TiAc2O2N2 (I4/mmm) by r2SCANh => net magnetic moment μ 0.00 μB/atom
TaKSe3 (Cmc21) by HSE => net magnetic moment μ 0.00 μB/atom